formula; space group; system; theory; remark; result
hcp Co; P63/mmc; +2% biaxial strain in the (0001) plane; PBEsol; doubtful; "average vF 3.415 10⁵ m/s; total energy per atom referenced to zero strain 12.08 meV atom⁻¹"
orthorhombic GaAlNAs; Pmm2, No. 25; +1.5% uniaxial strain along [100]; LDA; -; "average vF 3.738 10⁵ m/s; total energy per atom referenced to zero strain 0.722 meV atom⁻¹; uniaxial stress (tension positive) 0.698 GPa"
AuIn; P4/mmm; +3% uniaxial strain along [001]; PBEsol; doubtful; average vF 12.10 10⁵ m/s
rock-salt SnAs; Fm-3m; -; PBEsol; -; average vF 14.31 10⁵ m/s
rhombohedral AgCuAl; R3m, No. 160; on the lattice of AgCuIn; LDA; -; average vF 9.943 10⁵ m/s
orthorhombic HfZrSi₂; Cmmm, No. 65; -; PBEsol; doubtful; average vF 4.408 10⁵ m/s
4H-gold; -; -; vdW-DF2; doubtful; average vF 13.91 10⁵ m/s
cubic TlHg₃; Pm3̄m, No. 221; on the lattice of MgHg3; r2SCAN; doubtful; average vF 14.01 10⁵ m/s